DFT results

formula; space group; system; method; remark; result
orthorhombic O8SnTi3; Immm, no. 71; substitutional N on the O site (site 1 of 3), dopant: N, 12.5%; LDA+U; -; "total spin moment ms of the cell 0.992 μB; highest spin magnetic moment among all atomic sites 0.522 μB"
orthorhombic chromic anhydride; Ama2, no. 40; neutral O vacancy (site 1 of 3), 32 atoms per supercell; DFT-r2SCAN; -; "total spin moment ms of the cell 2 μB; highest spin magnetic moment among all atomic sites 0.859 μB"
monoclinic GaN6Sc4Y; P2/m, no. 10; neutral Sc vacancy (site 2 of 2), 24 atoms per supercell; DFT-PBEsol; doubtful; total spin moment ms of the cell 0.928 μB
rhombohedral Cl2Li5N; R-3m, no. 166; substitutional C on the N site, 1 in every 4 substituted; DFT-PBEsol; doubtful: the moment doesn't fit the electron count, so bands are partly filled on this k-mesh; "total spin moment ms of the cell 0.778 μB; highest spin magnetic moment among all atomic sites 0.324 μB"
tetragonal CaCrF4; I4/mcm, no. 140; neutral F vacancy, 24 atoms per supercell; DFT (LDA); -; "total spin moment ms of the cell 17 μB; highest spin magnetic moment among all atomic sites 4.641 μB"
trigonal Bi2Sb2SnTe7; P-3m1, no. 164; substitutional Si on the Sb site, dopant: Si, 16.7%; PBE+D3(BJ); doubtful; "total spin moment ms of the cell 0.392 μB; highest spin magnetic moment among all atomic sites 0.023 μB"
monoclinic N2OTi2; Cc, no. 9; substitutional C on the N site (site 1 of 2), dopant: C, 8.33%; DFT-r2SCAN; -; "total spin moment ms of the cell 1 μB; highest spin magnetic moment among all atomic sites 0.317 μB"
rhombohedral ordered Ge1.5Si1.5N4; R3, no. 146; neutral Si vacancy, 28 atoms per supercell; RPBE; -; "total spin moment ms of the cell 4 μB; highest spin magnetic moment among all atomic sites 0.724 μB"
monoclinic InN6Sc5; P2/m, no. 10; neutral Sc vacancy (site 2 of 3), 24 atoms per supercell; DFT-PBE; doubtful; "total spin moment ms of the cell 0.380 μB; highest spin magnetic moment among all atomic sites 0.109 μB"
Mg3ICl5; P31m; neutral Cl interstitial, 27-atom cell; r²SCAN+D3(BJ); -; "total spin moment ms of the cell 1 μB; highest spin magnetic moment among all atomic sites 0.435 μB"
GeSi3O8; C2; neutral F interstitial, 24-atom cell; PBE+D3; -; "total spin moment ms of the cell 1 μB; highest spin magnetic moment among all atomic sites 0.628 μB"
rhombohedral AlGa2InO6; R3, no. 146; neutral Ga vacancy (site 1 of 2), 40 atoms per supercell; DFT-PBEsol; -; "total spin moment ms of the cell 3 μB; highest spin magnetic moment among all atomic sites 0.381 μB"